Simulation summary

compound	symmetry	system	theory	remark	result
W	No. 223	F–vacancy complex, the lowest of the inequivalent W sites, F next to 3 W, including the vacancy's formation, F taken from HF with release of H2	RPBE on rescaled r2SCAN geometries	not checked against measurements	solution energy (without zero-point energy) 5.40 eV; solution energy (with zero-point energy from r2SCAN) 5.35 eV
HfN	Fm-3m	Ag on N's site	optB86b-vdW on r2SCAN geometries	not checked against measurements	solution energy (against bulk Ag and N2) 8.69 eV
CoSi2	No. 225	Cu_Si, Δμi ≤ 0 and vacancy E_f ≥ 0 as the only bounds on the rich limits, no limits from other compounds	optB86b-vdW on r2SCAN geometries	not checked against measurements	solution energy (Co-rich, Cu from bulk Cu) 0.84 eV; solution energy (Si-rich, Cu from bulk Cu) 1.51 eV
an extra Mg atom in hydrogenated amorphous silicon carbonitride (SiCN:H) with 39% H	-	charge +2, Fermi level at mid-gap, mean over cells' lowest sites	PBEsol on r2SCAN geometries	not checked against measurements; the glass is a bond-switching model; the glass settled further in some cells	solution energy (against bulk Mg) 1.35 eV; solution energy (against a free Mg atom) -0.36 eV
TiN	No. 225	chlorine trapped by the nitrogen vacancy, Cl coordinated by 6 Ti and 12 N, vacancy formation energy included, Cl referenced to Cl2 gas and removed N to elemental N	r2SCAN+rVV10 on rescaled r2SCAN geometries	not checked against measurements	solution energy (without zero-point energy) 4.49 eV; solution energy (with zero-point energy from r2SCAN) 4.54 eV
an extra Ru atom in organosilicate glass (SiCOH) with CH2 as a quarter of its bridges	-	charge 0, mean over cells' lowest sites	HSE06 on r2SCAN geometries	not checked against measurements; the glass is a bond-switching model	solution energy (against a free Ru atom) -1.32 eV
ZrN	No. 225	Zn_Zr	r2SCAN	not checked against measurements	solution energy (against bulk Zn and bulk Zr) 3.70 eV
PtAl2	No. 225	oxygen trapped by the aluminum vacancy, O coordinated by 3 Al, one Pt displaced from its lattice site onto the Al sublattice, vacancy formation energy included, referenced to O2 gas and elemental Al	r2SCAN	not checked against measurements	solution energy (without zero-point energy) -0.21 eV; solution energy (with zero-point energy) -0.19 eV